Calculations on the reaction HfCl4 → HfCl4 (which only trades Cl with the surface, and is left with no bond to it) on β-Si3N4(0001) with Cl and NH coverages of 6.0 and 6.0 nm⁻² (1.50 nm² surface unit cell) with ωB97M-V//r2SCAN+rVV10 (remark: r2SCAN+rVV10 missed its lab check on barriers) yield an activation barrier relative to the adsorbed state of 1.70 eV and a ΔE_TS (vs. separated reactants) of 1.31 eV. Calculations on the reaction Mo(CO)6 → Mo(CO)5* + CO on 2×1-reconstructed Ge(100) with both atoms of each dimer terminated by one H apiece (1.28 nm² surface unit cell) with rev-vdW-DF2//r2SCAN+rVV10 (remark: r2SCAN+rVV10 missed its lab check on barriers) yield an activation barrier relative to the adsorbed state of 1.34 eV and a ΔE_TS (vs. separated reactants) of 0.99 eV. Calculations on the reaction C8H17S* → C8H17* + S* at a full inhibitor layer of 1-octanethiol (bound by OctSH → C8H17S* + ½ H2; 6.1 per nm²) on bare W(110) (1.48 nm² cell) with rev-vdW-DF2//r2SCAN+rVV10 (remark: r2SCAN+rVV10 missed its lab check on layers' densities and losses) yield an activation energy E_a of 0.62 eV. Calculations on the reaction [C4H9S]* + Mo(CO)6 → [C4H9S]Mo(CO)5* + CO at a full inhibitor layer of butanethiol (bound by BuSH → C4H9S* + ½ H2; 5.6 per nm²) on bare TiN(100) slab (1.78 nm² surface unit cell) with optB88-vdW//r2SCAN+rVV10 (remark: not checked against measurements; from a constrained structure, not a true saddle; its electronic state is in doubt; the reference layer relaxed to a lower form) yield an activation barrier relative to the adsorbed state of 5.21 eV.